Li2CuO2 (space group Immm) by r²SCAN+U+rVV10 => shear modulus 50 GPa, elastic modulus 130 GPa
orthorhombic Mn2YGeC (space group Cmcm, #63) by DFT (r2SCAN) => shear modulus 70 GPa, elastic modulus 169 GPa
tetragonal RuMn3 (space group P4/mmm, #123) by DFT (r2SCAN) => shear modulus 77 GPa, elastic modulus 194 GPa
trigonal Ga2ZnNi6V3 (space group P-3m1, #164), double counting: fixed, bands: pbesol, kelvin: 600 by PBEsol+DMFT at 600 K with a fixed double counting, paramagnetic => DMFT-calculated electronic gap of the paramagnet 0.0 eV, mass renormalisation factor within DMFT 1.46, γ_DMFT per f.u. 45.7 mJ/(mol K²), maximum persistent local magnetic moment along one axis in the paramagnetic state (DMFT) 0.49 μ_B, largest instantaneous local magnetic moment along one axis from DMFT 1.97 μ_B
AgCuTh2N2Te2 (space group P-4m2) by DFT (r2SCAN) => B_0 78 GPa
orthorhombic Pd3TiSi3 (space group Cmcm, #63) by PET-MAD, harmonic, on a structure that the potential relaxed and DFT didn't => lowest Γ-point optical phonon frequency from a machine-learned potential (negative if imaginary) 86 cm^-1, ML-potential frequency of the top Gamma-point phonon excluding the LO shift 504 cm^-1, lowest cell-doubling zone-boundary phonon frequency (MLIP, imaginary modes shown as negative) 50 cm^-1, largest imaginary phonon frequency from a machine-learning potential (given as negative, 0 if none) 0 cm^-1, maximum phonon frequency (machine-learning potential) 504 cm^-1, ⟨ω_ph⟩ (ML potential) 214 cm^-1
Ti4ON4 (space group Cm) by DFT (r2SCAN) => net spin moment 0.00 μB/atom
monoclinic Rh3BiS6 (space group C2/m, #12) by r²SCAN+rVV10 => volume 18.3 Å3/atom